DFT results

Compound, System, Theory, Remark, Result
"H-precovered Ge₀.₈₇₅Sn₀.₁₂₅(001)-(2×1), reaction site excepted, under −1.9% epitaxial strain to match Ge", "reaction SiHCl3(g) → SiHCl2* + Cl* (dissociative adsorption) at the two atoms of one dimer (bare Ge and bare Ge), 2.56 nm² cell", r2SCAN+rVV10, one random arrangement of the alloy, Si-Ge distance at the transition state (a bond that the reaction forms) 2.79 Å; Cl-Ge distance at the transition state (a bond that the reaction forms) 2.52 Å; Si-Cl distance at the transition state (a bond that the reaction breaks) 2.19 Å; lower bound on the transition state's imaginary frequency 58 cm-1
Si(001)-(2×1) with all other surface sites capped by H, "reaction SiHCl3(g) → SiCl3* + H* (dissociative adsorption) at the two atoms of one dimer (bare Ge and bare Ge), 2.36 nm² cell", r2SCAN+rVV10, -, Si-Ge distance at the transition state (a bond that the reaction forms) 2.90 Å; H-Ge distance at the transition state (a bond that the reaction forms) 1.79 Å; Si-H distance at the transition state (a bond that the reaction breaks) 1.59 Å; lower bound on the transition state's imaginary frequency 101 cm-1
clean Ge(001)-2x1 with its in-plane lattice constant changed by +1.5%, "reaction Si2H6(g) → SiH3* + SiH3* (dissociative adsorption; the two halves go to facing atoms of two dimer rows) at whichever two nearby dimer atoms give the lowest path (bare Ge and bare Ge), 2.64 nm² cell", r2SCAN+rVV10, -, "Si-Ge distance at the transition state (a bond that the reaction forms, shorter of two) 2.55 Å; Si-Ge distance at the transition state (a bond that the reaction forms, longer of two) 3.05 Å; Si-Si distance at the transition state (a bond that the reaction breaks) 2.61 Å; lower bound on the transition state's imaginary frequency 92 cm-1"
"clean Si₀.₇₅Ge₀.₂₅(001)-(2×1) surface, pseudomorphically strained to Si (−1.0% strain)", "reaction SiH2Cl2(g) → SiHCl2* + H* (dissociative adsorption; SiHCl2 goes to the Ge atom and H to the Si atom) at the two atoms of one dimer (bare Si and bare Ge), 2.36 nm² cell", r2SCAN+rVV10, one random arrangement of the alloy, Si-Ge distance at the transition state (a bond that the reaction forms) 2.95 Å; H-Si distance at the transition state (a bond that the reaction forms) 1.65 Å; Si-H distance at the transition state (a bond that the reaction breaks) 1.65 Å; lower bound on the transition state's imaginary frequency 136 cm-1